compound, space group, system, functional, remark, result
Y3Si, Pnma, "(001) surface, ending in 2 Y over Y", r²SCAN, -, outer atoms move out from slab middle (Y) -0.12 Å
trigonal silver scandium selenide (AgScSe2), P-3m1, "(10-12) surface plane, outermost layer Se, subsurface AgSc", r²SCAN, -, outer atoms move out from slab middle (Se) 0.04 Å
SrLaMnTaO6, Pc, "(010) surface, ending in O over O", r²SCAN+U, -, outer atoms move out from slab middle (O) -0.15 Å
orthorhombic LaGaO3(011), Pnma, "outermost layer half a plane of O, subsurface half a plane of Ga, half a plane of O and LaO", r²SCAN, -, outer atoms move out from slab middle (O) -0.19 Å
orthorhombic calcium lanthanum oxide (CaLa2O4), Pnma, "(101) surface plane, outermost layer LaO, subsurface Ca", r²SCAN, -, outer atoms move out from slab middle (O) -1.09 Å; outer atoms move out from slab middle (La) 0.11 Å
cotunnite-type SrH2(001), Pnma, "outermost layer H, subsurface Sr", r²SCAN, -, outer atoms move out from slab middle (H) -0.22 Å
monoclinic platinum selenide (PtSe4), P21/c, "(100) surface plane, outermost layer Se, subsurface Se and Pt", r²SCAN+rVV10, -, outer atoms move out from slab middle (Se) 0.00 Å
tetragonal barium lanthanum platinum oxide (BaLa2PtO5), P4/mbm, "(110) surface plane, outermost layer La, subsurface half a plane of Ba2O2 and 2 O", r²SCAN, "The ionisation energy lies outside the usual range, so it may be wrong", outer atoms move out from slab middle (La) -0.10 Å
orthorhombic zirconium iron phosphide (ZrFe5P3), Pnma, "(001) surface plane, outermost layer P, subsurface Fe and Fe", r²SCAN, -, outer atoms move out from slab middle (P) 0.15 Å
monoclinic BaSF(11-2), C2/m, "outermost layer F, subsurface BaS", r²SCAN, -, outer atoms move out from slab middle (F) -0.04 Å
tetragonal intermetallic MnIr4(110), I4/m, "outermost layer half a plane of Mn, subsurface Ir", r²SCAN, -, outer atoms move out from slab middle (Mn) -0.09 Å
monoclinic thulium nickel indium germanide (Tm4Ni2InGe4), C2/m, "(201) surface plane, outermost layer Tm, subsurface Ge", r²SCAN, -, outer atoms move out from slab middle (Tm) -0.12 Å
Sb2AsS2, C2/m, "(100) surface, ending in Sb over S and AsS", r²SCAN+rVV10, -, outer atoms move out from slab middle (Sb) -0.47 Å
rhombohedral intermetallic Ca2MnIr3(01-12), R-3m, "outermost layer half a plane of MnIr, subsurface Ca", r²SCAN, -, outer atoms move out from slab middle (Mn) -0.11 Å; outer atoms move out from slab middle (Ir) -0.28 Å
rock-salt LaTe, Fm-3m, "(110) surface, ending in LaTe over LaTe", r²SCAN+rVV10, -, outer atoms move out from slab middle (La) -0.27 Å; outer atoms move out from slab middle (Te) 0.12 Å
Pd3(AsO4)2, P-1, "(11-1) surface, ending in O over O and As", r²SCAN, -, outer atoms move out from slab middle (O) -0.12 Å
monoclinic ordered Zr0.5Ti0.5Se2(001), P2/m, "outermost layer 2 Se, subsurface ZrTi", r²SCAN+rVV10, -, outer atoms move out from slab middle (Se) 0.01 Å
monoclinic calcium gallium oxide (CaGa4O7), C2/c, "(111) surface plane, outermost layer Ca, subsurface Ga", r²SCAN, -, outer atoms move out from slab middle (Ca) -0.01 Å
tetragonal BaAgTeF(100), P4/nmm, "outermost layer BaAgTeF, subsurface BaAgTeF", r²SCAN+rVV10, -, outer atoms move out from slab middle (Ag) -0.48 Å; outer atoms move out from slab middle (Ba) -0.15 Å; outer atoms move out from slab middle (Te) 0.20 Å; outer atoms move out from slab middle (F) -0.07 Å
triclinic ordered Ga1.5Al0.5O3(011), P-1, "outermost layer Ga, subsurface O", r²SCAN, -, outer atoms move out from slab middle (Ga) -0.63 Å
Zr3N4, Pnma, "(100) surface, ending in ZrN over N", r²SCAN, -, outer atoms move out from slab middle (Zr) -0.17 Å; outer atoms move out from slab middle (N) 0.02 Å
Ru2MnAl, Fm-3m, "(110) surface, ending in Ru2MnAl over Ru2MnAl", r²SCAN, -, outer atoms move out from slab middle (Al) 0.03 Å; outer atoms move out from slab middle (Mn) 0.03 Å; outer atoms move out from slab middle (Ru) -0.07 Å
YRuSi, Pnma, "(100) surface, ending in Y over Ru", r²SCAN, -, outer atoms move out from slab middle (Y) -0.17 Å
orthorhombic strontium iridium oxide (Sr2IrO5), Pnma, "(100) surface plane, outermost layer half a plane of O, subsurface Sr, O and SrIrO2", r²SCAN, -, outer atoms move out from slab middle (O) -0.33 Å
hexagonal tantalum aluminum carbide (Ta5Al3C), P63/mcm, "(10-11) surface plane, outermost layer half a plane of TaAl, subsurface TaAl and Ta2C", r²SCAN, -, outer atoms move out from slab middle (Ta) -0.44 Å; outer atoms move out from slab middle (Al) 0.13 Å
orthorhombic intermetallic Ir2AuZn3(131), Cmmm, "outermost layer Ir2AuZn3, subsurface Ir2AuZn3", r²SCAN, -, outer atoms move out from slab middle (Ir) -0.17 Å; outer atoms move out from slab middle (Au) 0.15 Å
orthorhombic sodium copper arsenide (Na2CuAs), Cmcm, "(100) surface plane, outermost layer Na, subsurface CuAs", r²SCAN, -, outer atoms move out from slab middle (Na) -0.15 Å
CaPd2F11, I4/mcm, "(100) surface, ending in F over 2 F and Pd", r²SCAN, "The work function lies outside the usual range, so it may be wrong", outer atoms move out from slab middle (F) 0.07 Å
monoclinic SnS2O6F2(001), P21/c, "outermost layer O, subsurface O, S, F, O, F and Sn", r²SCAN+rVV10, -, outer atoms move out from slab middle (O) -0.68 Å
TmNiGa4, Cmcm, "(100) surface, ending in TmNiGa4 over TmNiGa4", r²SCAN, -, outer atoms move out from slab middle (Tm) -0.06 Å; outer atoms move out from slab middle (Ni) -0.08 Å
orthorhombic lanthanum titanium oxide (LaTi2O5), Pmmn, "(011) surface plane, outermost layer O, subsurface La", r²SCAN, -, outer atoms move out from slab middle (O) -0.27 Å
monoclinic niobium chromium carbide (Nb2Cr2C3), C2/m, "(100) surface plane, outermost layer half a plane of C, subsurface Nb", r²SCAN, -, outer atoms move out from slab middle (C) -0.17 Å